Computed values

We ran LDA (VWN) on CuNiSeTe [Pmm2] and found that its calculated band-gap energy is 0.00 eV.